L21 LuCu2In by DFT (PBEsol) -> incompressibility 104 GPa
SrLaBi intermetallic [Imm2] by SevenNet-0 (machine-learned potential) -> incompressibility 34 GPa
AgNi2Sn intermetallic [Fm-3m] by PET-OMAD-S (machine-learned potential) -> incompressibility 151 GPa
PtCu2Al intermetallic [Fm-3m] by EAM (force field) (remark: doubtful: the cell is unstable against strain in DFT) -> incompressibility 136 GPa
chalcopyrite lithium gallium telluride, pressure: 0.5 GPa by PET-OMAD-S (machine-learned potential) -> incompressibility 31 GPa
Mo3Ag intermetallic [Pm-3m] by r2SCAN meta-GGA -> incompressibility 235 GPa
AlBN2 [Cm] by rev-vdW-DF2 -> incompressibility 215 GPa
TaTiMo intermetallic [P3m1] by EAM (force field) -> incompressibility 170 GPa